Computed values

1. Au7In2Ga2 [C2/m, monoclinic], under 10 GPa: GGA-PBEsol (remark: doubtful: the cell's symmetry or starting geometry may have kept it from a lower structure) longest distance from Au to its first shell of neighbours 2.904 Å, change in volume -7.885 %